CsZnInP2 (space group C2/m, no. 12), (010) surface, 4.2 Å film by HSE06 -> calculated lowest direct bandgap 2.087 eV
Pb2SnS2Te (space group P-3m1) by PBEsol -> calculated lowest direct bandgap 0.184 eV
Cu2SiSSe2 (space group Cmc21, no. 36), (100) surface, 11.4 Å film by GW (G₀W₀@r²SCAN) -> calculated lowest direct bandgap 2.528 eV
Li2TiO3 (space group C2/c, no. 15) by HSEsol -> calculated lowest direct bandgap 4.033 eV
AgZnAsO4 (space group I-4, no. 82), (100) surface, 12.4 Å film by HISS+SOC -> calculated lowest direct bandgap 3.677 eV
OsTe2 (space group Pnnm) by HISS -> calculated lowest direct bandgap 1.828 eV
ZnPSeS2 (space group C2/m) by GW (G₀W₀@r²SCAN) -> calculated lowest direct bandgap 3.447 eV
Cd3Zn2S3Te2 (space group I-4m2, no. 119) by HSE06 -> calculated lowest direct bandgap 1.485 eV
BaSrZr2O6 (space group I-42m, no. 121), (100) surface, 11.6 Å film by TPSS -> calculated lowest direct bandgap 3.781 eV
In4GaNAs4 (space group I-4, no. 82), (100) surface, 9.1 Å film by LDA -> calculated lowest direct bandgap 0.934 eV
B5As3Sb2 (space group C2), (100) surface, 15.7 Å film by PBEsol -> calculated lowest direct bandgap 0.422 eV
CaTl2I4 (space group C2/m, no. 12) by HSE06 -> calculated lowest direct bandgap 3.513 eV, directionally averaged hole effective mass (harmonic mean) 0.492 m0